DFT results

Within r²SCAN, AgCuVO4 in Pnma is found to have a band gap pressure coefficient of 4.4 meV/GPa, a calculated band-gap deformation potential dE_g/d ln V of -0.42 eV, a calculated volume deformation potential of the minimum direct band gap of -0.40 eV, a relative change in magnetic moment per unit volumetric strain, (dM/M)/(dV/V) of 0.06 and a bulk modulus −V(∂P/∂V) of 96.9 GPa.
suzukiite (BaVSi2O7) was studied in r2SCAN+U, where its band gap pressure coefficient equals -3.3 meV/GPa, its calculated band-gap deformation potential dE_g/d ln V equals 0.31 eV, its calculated volume deformation potential of the minimum direct band gap equals 0.00 eV, its relative change in magnetic moment per unit volumetric strain, (dM/M)/(dV/V) equals 0.25 and its bulk modulus −V(∂P/∂V) equals 94.2 GPa.
post-perovskite CaRuO3 was studied in r²SCAN, where its band gap pressure coefficient equals -1.0 meV/GPa, its calculated band-gap deformation potential dE_g/d ln V equals 0.17 eV, its calculated volume deformation potential of the minimum direct band gap equals 0.04 eV, its relative change in magnetic moment per unit volumetric strain, (dM/M)/(dV/V) equals 0.50 and its bulk modulus −V(∂P/∂V) equals 173 GPa.
TiRuZn in I4mm was studied in r²SCAN, where its band gap pressure coefficient equals -7.8 meV/GPa, its calculated band-gap deformation potential dE_g/d ln V equals 1.34 eV, its calculated volume deformation potential of the minimum direct band gap equals -1.27 eV and its bulk modulus −V(∂P/∂V) equals 173 GPa.
SrFe(PO4)2 in P-1 was studied in r2SCAN+U, where its band gap pressure coefficient equals -65.6 meV/GPa, its calculated band-gap deformation potential dE_g/d ln V equals 2.99 eV, its relative change in magnetic moment per unit volumetric strain, (dM/M)/(dV/V) equals 0.47 and its bulk modulus −V(∂P/∂V) equals 45.6 GPa.
TeSe2 in P-3m1 was studied in r2SCAN+rVV10, where its band gap pressure coefficient equals -148 meV/GPa, its calculated band-gap deformation potential dE_g/d ln V equals 3.86 eV, its calculated volume deformation potential of the minimum direct band gap equals 3.86 eV and its bulk modulus −V(∂P/∂V) equals 26.1 GPa.
InMoF6 in Fm-3m was studied in r2SCAN+U, where its band gap pressure coefficient equals 32.7 meV/GPa, its calculated band-gap deformation potential dE_g/d ln V equals -3.26 eV, its calculated volume deformation potential of the minimum direct band gap equals -3.26 eV, its relative change in magnetic moment per unit volumetric strain, (dM/M)/(dV/V) equals 0.03 and its bulk modulus −V(∂P/∂V) equals 99.9 GPa.
Cu2CdO4 in I41/a was studied in r²SCAN, where its band gap pressure coefficient equals 3.8 meV/GPa, its calculated band-gap deformation potential dE_g/d ln V equals -0.55 eV, its calculated volume deformation potential of the minimum direct band gap equals -0.57 eV and its bulk modulus −V(∂P/∂V) equals 144 GPa.
TcH3C2O2Cl2 in P-1 was studied in r2SCAN+rVV10, where its band gap pressure coefficient equals -50.8 meV/GPa, its calculated band-gap deformation potential dE_g/d ln V equals 0.68 eV, its calculated volume deformation potential of the minimum direct band gap equals 0.69 eV, its relative change in magnetic moment per unit volumetric strain, (dM/M)/(dV/V) equals 0.14 and its bulk modulus −V(∂P/∂V) equals 13.5 GPa.
Y3CuO6 in P-1 was studied in r²SCAN, where its band gap pressure coefficient equals 17.3 meV/GPa, its calculated band-gap deformation potential dE_g/d ln V equals -2.54 eV and its bulk modulus −V(∂P/∂V) equals 147 GPa.
CaGa2Te4 in I-4 was studied in r2SCAN+rVV10, where its band gap pressure coefficient equals -64.3 meV/GPa, its calculated band-gap deformation potential dE_g/d ln V equals 1.28 eV, its calculated volume deformation potential of the minimum direct band gap equals 4.43 eV and its bulk modulus −V(∂P/∂V) equals 19.9 GPa.
AgMnPO4 in P-1 was studied in r2SCAN+U, where its band gap pressure coefficient equals 18.5 meV/GPa, its calculated band-gap deformation potential dE_g/d ln V equals -1.32 eV, its calculated volume deformation potential of the minimum direct band gap equals -1.32 eV, its relative change in magnetic moment per unit volumetric strain, (dM/M)/(dV/V) equals 0.05 and its bulk modulus −V(∂P/∂V) equals 71.5 GPa.
CaIr2P2 in P3221 was studied in r²SCAN, where its band gap pressure coefficient equals 14.8 meV/GPa, its calculated band-gap deformation potential dE_g/d ln V equals -2.20 eV, its calculated volume deformation potential of the minimum direct band gap equals -2.20 eV and its bulk modulus −V(∂P/∂V) equals 148 GPa.
Within r2SCAN+rVV10, Cs2Y2ZrSe6 in C2/m is found to have a band gap pressure coefficient of -59.5 meV/GPa, a calculated band-gap deformation potential dE_g/d ln V of 2.01 eV, a calculated volume deformation potential of the minimum direct band gap of 0.53 eV and a bulk modulus −V(∂P/∂V) of 33.8 GPa.
Within r²SCAN, ZnNi(CN)4 in P42/mcm is found to have a band gap pressure coefficient of 36.5 meV/GPa, a calculated band-gap deformation potential dE_g/d ln V of -1.42 eV and a bulk modulus −V(∂P/∂V) of 39.1 GPa.
Within r2SCAN+rVV10, BaSrMgSb2 in Cmc21 is found to have a band gap pressure coefficient of -122 meV/GPa, a calculated band-gap deformation potential dE_g/d ln V of 3.81 eV, a calculated volume deformation potential of the minimum direct band gap of 3.17 eV and a bulk modulus −V(∂P/∂V) of 31.2 GPa.
Within r²SCAN, Tl3HfF7 in R3m is found to have a band gap pressure coefficient of -60.6 meV/GPa, a calculated band-gap deformation potential dE_g/d ln V of 1.94 eV, a calculated volume deformation potential of the minimum direct band gap of 0.96 eV and a bulk modulus −V(∂P/∂V) of 32.0 GPa.
Within r²SCAN, delafossite NdCuO2 (remark: 4f levels left out) is found to have a band gap pressure coefficient of 4.3 meV/GPa, a calculated band-gap deformation potential dE_g/d ln V of -0.50 eV, a calculated volume deformation potential of the minimum direct band gap of -0.39 eV and a bulk modulus −V(∂P/∂V) of 115 GPa.
Within r2SCAN+rVV10, Pb2PdCl6 in P21/c is found to have a band gap pressure coefficient of -22.0 meV/GPa, a calculated band-gap deformation potential dE_g/d ln V of 0.68 eV, a calculated volume deformation potential of the minimum direct band gap of 0.64 eV and a bulk modulus −V(∂P/∂V) of 30.8 GPa.
Within r2SCAN+rVV10, InP in P42/mnm is found to have a band gap pressure coefficient of 85.5 meV/GPa, a calculated band-gap deformation potential dE_g/d ln V of -5.51 eV, a calculated volume deformation potential of the minimum direct band gap of -5.51 eV and a bulk modulus −V(∂P/∂V) of 64.4 GPa. When InP (F-43m) is measured, the pressure slope of the gap is 91 meV/GPa (direct) and the bulk modulus is 72.5 GPa.
Within r²SCAN, Na2CuP in Cmcm is found to have a band gap pressure coefficient of -18.5 meV/GPa, a calculated band-gap deformation potential dE_g/d ln V of 0.69 eV, a calculated volume deformation potential of the minimum direct band gap of 0.10 eV and a bulk modulus −V(∂P/∂V) of 37.4 GPa.
Within r2SCAN+rVV10, C5H9LiO2 in P21/c is found to have a band gap pressure coefficient of 29.5 meV/GPa, a calculated band-gap deformation potential dE_g/d ln V of -0.37 eV, a calculated volume deformation potential of the minimum direct band gap of -0.37 eV and a bulk modulus −V(∂P/∂V) of 12.6 GPa.
Ga(NO2)(NO3)4 in C2 was studied in r2SCAN+rVV10, where its band gap pressure coefficient equals 112 meV/GPa, its calculated band-gap deformation potential dE_g/d ln V equals -2.23 eV, its calculated volume deformation potential of the minimum direct band gap equals -2.25 eV and its bulk modulus −V(∂P/∂V) equals 19.9 GPa.
CaMg5(CO3)(PO4)3(OH) in P-1 was studied in r2SCAN+rVV10, where its band gap pressure coefficient equals 66.5 meV/GPa, its calculated band-gap deformation potential dE_g/d ln V equals -6.25 eV, its calculated volume deformation potential of the minimum direct band gap equals -6.03 eV and its bulk modulus −V(∂P/∂V) equals 94.0 GPa.